DFT results

Au2Ni2Pd2InGe (P3m1), at 6 GPa / DFT (PBEsol) / volume strain ε$_V$ -3.596 %
In$_2$GaSb$_3$ (Imm2, no. 44) / optB88-vdW / formation energy per atom -0.12 eV atom⁻¹
Ca$_2$AuAs (Fm$\bar{3}$m, no. 225), +3% biaxial strain in the (110) plane / DFT (PBE) (remark: without LO-TO splitting) / top zone-centre optical mode 190 cm⁻¹
InGaAlP$_3$ (P3m1, no. 156), +1% biaxial strain in the (0001) plane / GW (G0W0@LDA) / computed lowest direct bandgap 1.764 eV